First-principles data

Calculations on boron monoselenide (BSe) (space group R-3m, No. 166) with r2SCAN+D3(BJ) yield a V/N of 16.2 Å³ per atom.

With vdW-DF2, we obtain for W substituting for V in VNi2Ga (space group Fm-3m) (1 in 8) an electronic density of states near the Fermi level (within about 0.4 eV) of 0.957 states/eV per atom.

With r2SCAN meta-GGA, we obtain for SrHg$_2$InSb (space group C2/m, No. 12) a ρ$_{calc}$ of 8.481 g cm⁻³, a mean NN distance of 2.957 Å, an a of 12.53 Å, a unit cell dimension b of 5.088 Å, a c-axis lattice parameter of 10.12 Å and a lattice angle β of the conventional cell of 118.3 deg.

Calculations on the (100) surface of AgSnBi (space group I4mm) (8.4 Å film) with HSE06 hybrid DFT yield an electronic density of states near the Fermi level (within about 0.2 eV) of 0.428 states/eV per atom.

Calculations on antimony incorporated on the arsenic sublattice in InGa$_3$P$_3$As (space group R3m, No. 160) (1/4 substitution) with MACE-MPA-0 (machine-learned potential) yield an energy of substitution of 0.88 eV.

Calculations on selenium incorporated on the phosphorus sublattice in NiAs-type aluminum phosphide (1/18 substitution) with PET-OMAD-S (machine-learned potential) yield an energy of substitution of -0.78 eV.

With vdW-DF-C09, we obtain for neutral antisite copper on the rhodium sublattice in ScRhCuSi$_2$ (space group I-4m2, No. 119) (25-atom cell, chemical potentials of the pure elements) (remark: doubtful: it includes the strain energy of another functional's geometry) a defect formation energy of 1.00 eV.

Calculations on SrPd2Ga3 (space group P6/mmm) with r2SCAN meta-GGA yield an a of 5.524 Å and a c-axis lattice parameter of 4.226 Å.

With HSE06 hybrid DFT, we obtain for strontium incorporated on the barium sublattice in Ba$_2$PbB$_6$O$_{12}$ (space group R-3, No. 148) (1/4 substitution) a calculated largest spacing between adjacent energy levels near the Fermi level of 5.368 eV and a calculated E$_{LUMO}$ − E$_{HOMO}$ of 5.368 eV.

Calculations on NiPtBi$_2$ (11-20) (space group P-3m1, No. 164) (6.4 Å thick) with N12 (remark: doubtful) yield an electronic density of states near the Fermi level (within about 0.2 eV) of 0.678 states/eV per atom.

Calculations on Sc$_2$HfZn$_6$ (10-10) (space group P6/mmm, No. 191) (6.4 Å thick) with r2SCAN+SOC yield an electronic density of states near the Fermi level (within about 0.2 eV) of 0.983 states/eV per atom.

Calculations on arsenic incorporated on the sulfur sublattice (next to 1 Mo and 2 Nb) in Nb$_2$MoVS$_8$ (space group Pmm2, No. 25) (12.5% As-doped) with rVV10 yield an electronic density of states near the Fermi level (within about 0.4 eV) of 0.554 states/eV per atom, a degree of spin polarisation around E$_F$ of -12.70 %, a net spin magnetization integrated over the cell of 1.651 μ_B and a largest local spin magnetic moment μ$_{spin}$ of 0.943 μ_B.

Calculations on a (11-20) surface slab of RbScS$_2$ (thickness ≈ 10 Å, K substituted for the outermost Rb) with HSE06 hybrid DFT yield a calculated smallest direct gap of 2.712 eV.

With r2SCAN meta-GGA, we obtain for neutral antisite antimony on the hafnium sublattice (3-fold site) in Hf$_3$C$_2$Sb (space group P6$_3$/mmc, No. 194) (48-atom simulation cell) a mean outward NN displacement Δr around the defect of 0.093 Å and a maximum host-atom displacement Δr$_{max}$ of 0.099 Å.

Calculations on IrPdZnSn (100) (space group I-4m2, No. 119) (12.4 Å thick) with DFT-LDA yield an electronic density of states near the Fermi level (within about 0.2 eV) of 0.384 states/eV per atom.

With optB88-vdW, we obtain for L12 Pt$_3$Al an electronic density of states near the Fermi level (within about 0.4 eV) of 0.628 states/eV per atom.

Calculations on V$_3$Cr (110) (space group P4/mmm, No. 123) (6.2 Å thick) with SG4 (remark: doubtful: it includes the strain energy of another functional's geometry) yield a γ$_{surf}$ of 3.04 J/m².

Calculations on Sn substituting for Bi (8-fold site) in CaCuBi2 (space group P4/nmm) (1 in 16) with PET-OMat-S (machine-learned potential) yield an energy of substitution of 0.09 eV.

Calculations on the (10-11) surface of ZrBr2 (space group R-3) (14.5 Å film) with vdW-DF-cx (remark: doubtful: it includes the strain energy of another functional's geometry) yield a γ$_{surf}$ of 0.10 J/m².

Calculations on a (110) film of SrCaMgP2 (about 8 Å thick (on the ordered crystal's own axes), with Hg for the outermost Ca) with DFT-LDA yield an IP of 4.07 eV.

Calculations on mercury incorporated on the cadmium sublattice (site 1 of 2) in ordered Mg$_{0.25}$Cd$_{0.75}$Te (space group Pmm2, No. 25) (1/12 substitution) with r2SCAN meta-GGA yield an a of 4.625 Å, a unit cell dimension b of 9.238 Å, a c-axis lattice parameter of 6.532 Å, an avg. dopant–NN distance (4 neighbors) of 2.848 Å and a change in average atomic volume of 0.056 %.

Calculations on a neutral Ca vacancy in Ca2IrPt3Si4 (space group P-4m2) (30-atom cell) with DFT (PBEsol) yield an electronic density of states near the Fermi level (within about 0.4 eV) of 0.373 states/eV per atom.

Calculations on Re$_2$Pd$_5$Cu (space group I4/mmm, No. 139) with SevenNet-l3i5 (machine-learned potential) yield a V/N of 14.9 Å³ per atom.

With revTPSS, we obtain for CsCl-type cobalt monosilicide an electronic density of states near the Fermi level (within about 0.4 eV) of 0.608 states/eV per atom, a degree of spin polarisation around E$_F$ of -54.06 % and a largest local spin magnetic moment μ$_{spin}$ of 0.680 μ_B.